DFT results

amorphous Al₂O₃ surface at a coverage of 7.2 OH per nm², C atom (bonded to 3 H and Si; one of 3 alike) of intact adsorbed SiMe3(OEt), surface coverage 0.90 nm⁻²
functional: PBEsol ΔSCF on r2SCAN+rVV10 geometries
remark: its lab check passed, but had no case like this; one small patch, and a learned potential made the glass; the surface is metastable, as it has a lower form
E_B(C 1s) (adsorbate-free surface E_vac = 0, calibrated to one experimental line): 289.79 eV

clean (110) surface of tungsten, reaction Hf(NMe2)4 → C8H23HfN4* + H* (by C-H scission; Hf(NMe2)4 = tetrakis(dimethylamido)hafnium) at a full inhibitor layer of 2,2,6,6-tetramethyl-3,5-heptanedione (enol) (bound by Hthd → C11H19O2* + ½ H2; 1.3 per nm²), surface cell area 1.48 nm², p = 10 Pa
functional: transition-state theory on r2SCAN+rVV10
remark: not checked against measurements; other bonds change too; with estimated vibrations
log10 of the reverse rate constant in s⁻¹ at 250 °C: 3.2

vacuum-separated HfO₂ (011) slab containing 8 cation planes and constructed from the non-centrosymmetric orthorhombic structure (space group Pca2_1), bulk polarization along c, 1×2 supercell, F⁻ bound to the positive termination and F in place of O on the negative one, 1 of each per 74 Å² cell
functional: r2SCAN+rVV10
remark: not checked against measurements
mean bond length of F bound to 1 cation (at the polarization's positive face): 1.91 Å
mean Bader charge of F bound to 1 cation (at the polarization's positive face): -0.70 e
average M–O_2c bond length on the positive polar face: 1.99 Å
average q_Bader of O bound to 2 cations (P+ face): -1.25 e
average M–O_3c bond length on the positive polar face: 2.12 Å
average q_Bader of O bound to 3 cations (P+ face): -1.31 e

Al3Sc in Pm-3m, W migration by the vacancy mechanism, on Al's site, paired with a vacancy of Al, rich limits set by the pure elements or spontaneous vacancies, ignoring other compounds
functional: RPBE on r2SCAN geometries
remark: the same calculation in r2SCAN missed its lab check; diffusion in real samples may be far faster
activation energy for diffusion including vacancy formation in the aluminum-rich limit: 3.38 eV
activation energy for diffusion including vacancy formation in the scandium-rich limit: 2.79 eV

interstitial H in amorphous Ga-Zn oxide (Ga:Zn = 5:1), 174-atom sample no. 1
functional: DFT-r2SCAN
remark: a learned potential made the glass; not checked against measurements
arithmetic mean of the energies at all O sites, relative to the lowest-energy form found, at charge +1: 1.12 eV
site-to-site energy standard deviation over all O sites, charge +1: 0.47 eV

melt-quenched amorphous InGaZnO₄ (quench rate 270 K/ps), O atom (bonded to 2 In, 1 Ga and 1 Zn; 3.86 Å from the defect) at interstitial H (charge +1; as a hydroxyl; nearest metals Zn at 2.3 Å, In at 2.5 Å, Zn at 2.8 Å, In at 2.9 Å and Zn at 3.1 Å)
functional: DFT-r2SCAN
remark: not checked against measurements; a learned potential made the glass; without the cell's charged background, about 0.2 eV higher per unit of positive charge; with the core hole its sign may differ
initial-state O 1s core-level binding energy shift relative to the O average in the defect-free film: 0.48 eV
initial-state chemical shift of the O 1s XPS binding energy from the same atom's defect-free value: 0.13 eV

NiSi in Pnma, free-standing 0.84 nm thick (001) film, 12 atomic layers, both faces Si-terminated and cut 0.59 Å above the next Ni layer, with 5.9 H atoms/nm² adsorbed in an ordered layer on the top face, 300 K, current along [010], by projection on atomic spheres
functional: DFT-r2SCAN
G_ads/G_total (ballistic, adsorbed H): 0.5 %
layer-resolved ballistic conductance fraction (layer 1 from the top, Si plane): 4.1 %
layer-resolved ballistic conductance fraction (layer 2 from the top, Ni plane): 16.8 %
layer-resolved ballistic conductance fraction (layer 3 from the top, Ni plane): 10.0 %
layer-resolved ballistic conductance fraction (layer 4 from the top, Si plane): 3.0 %
layer-resolved ballistic conductance fraction (layer 5 from the top, Si plane): 3.1 %

gas-phase reaction Al(CH3CH(CH2)CH3)2(CH2CHCH2) → Al(CH3CH(CH2)CH3)2 + CH2CHCH2
functional: ωB97M-V//PBE0-D3(BJ)
remark: not checked against measurements
reaction enthalpy at 298 K: 299.5 kJ mol⁻¹

diamond cubic Si in Fd3̄m, manganese interstitial (Mnᵢ), overall spin moment 4 μB when the defect charge is +1, 3 μB when it is 0
functional: HISS + one-dimensional multiphonon theory with HSE06 coupling
remark: from an extrapolated curve; near or past the s-wave limit, so it only shows fast capture; such values missed their lab check badly, and real capture can be far faster
direct MPE electron capture cross section at 300 K (initial charge +1): 3.1e-13 cm²

bare Mo(110), reaction MoCl5 → MoCl4* + Cl* at a full inhibitor layer of butanal (bound by butanal → C4H7O* + ½ H2; 5.9 per nm²), 1.54 nm² cell
functional: optB88-vdW//r2SCAN+rVV10
remark: not checked against measurements; the inhibitors move aside, over an unknown barrier; the top may be a constrained point on the way into the layer
transition-state energy referenced to the reactants at infinite separation: -0.57 eV

amorphous Si-O-C network in which 9% of the atoms are C and none are H (model stoichiometry Si₄₂C₁₀O₆₄), reaction Si-C + H2 → Si-H + H-C of one molecule with one Si-C bond, at one 2.05 Å bond picked for a low transition state, with the attacked Si bonded to 2 O and 2 C, and the leaving C to 4 Si at angles of 100°, 101° and 113° to the bond, before the molecule comes
functional: r2SCAN+rVV10
remark: the glass is a bond-switching model
q_Bader(attacked Si): 2.95 e
atoms-in-molecules (AIM) net charge of the leaving carbon: -2.66 e

cubic In₂O₃, oxygen-oxygen pair (Oᵢ–Oᵢ), minimum-energy configuration at every charge state
functional: DFT-r2SCAN
remark: not checked against measurements
relaxation volume ΔV_rel of the -2 charge state, Fermi energy at the valence band edge: 17.5 Å3
relaxation volume of the defect with charge -2, electron chemical potential at the CBM: 6.7 Å3
lower bound over defect orientations of the formation energy change per unit tensile biaxial strain in the (001) plane, charge -2, Fermi level at VBM: -198 meV/%
largest (most positive) strain derivative of the formation energy among defect orientations, (001) biaxial tension, charge state -2, Fermi level at the valence band maximum: -159 meV/%
dE_f/dε for uniaxial stress ∥ [110] (ε > 0 in tension, q = -2, E_F = E_VBM, min. over orientations): -80 meV/%
max ∂E_form/∂ε for [110] uniaxial stress, tension positive, maximum taken over orientations, charge state q = -2, ε_F = VBM: -32 meV/%

N in place of one Ti atom 4.2 Å below the TiN(100) surface, N relaxes off the site
functional: RPBE on rescaled rev-vdW-DF2 geometries
remark: the same calculation in rev-vdW-DF2 missed its lab check on pure metals; run without spin, though it may be magnetic
formation energy of substitutional N at the Ti site relative to NH₃(g) − 3/2 H₂(g) and Ti(s): 7.50 eV

gallium-doped wurtzite Al₀.₇₅Sc₀.₂₅N (16.7% of cation sites), (0001) thin film under -1% biaxial strain, one quasirandom Al₂₈Sc₁₂Ga₈N₄₈ supercell
functional: r2SCAN+rVV10
effective CN of N: 3.8
average bond length of N: 1.931 Å

adsorbed CH₃OH on Rh(211)
functional: rev-vdW-DF2
remark: this method missed its lab check on binding energies
ΔG_ads (harmonic approximation, 200 °C, 10 Pa): 0.34 eV
ΔG_ads (harmonic approximation, 300 °C, 10 Pa): 0.57 eV
ΔG_ads (harmonic approximation, 400 °C, 10 Pa): 0.79 eV

the aqueous cleavage of the Si-N bond of Si(NH2)3-NH2 (a cluster model of silicon nitride) by HF with H3PO4, 3 further explicit waters, etchant at 1 mol/L, its parts already together, associative path
functional: PBE0-D3(BJ)/SMD//B3LYP-D4
remark: this method missed its lab check; the change with temperature is unreliable; ωB97M-V's Si-N barriers are far below those from measured etch rates
log10(k_Eyring/s⁻¹) per bond at 80 °C with 1 mol/L pre-associated etchant: -3.3
log10(k_Eyring/s⁻¹) per bond at 160 °C with 1 mol/L pre-associated etchant: -0.1